tetragonal AgCa2F8La (I4/mmm, no. 139) by DFT-r2SCAN => cv at 298 K 0.560 J/g·K
monoclinic As3Ru2Sb (Pm, no. 6) by DFT-r2SCAN => cv at 298 K 0.252 J/g·K
Cs3GaSe3 (P21/c) by r²SCAN+rVV10 => cv at 298 K 0.241 J/g·K
rhombohedral IrKLi6O6 (R-3m, no. 166) by DFT-r2SCAN => cv at 298 K 0.683 J/g·K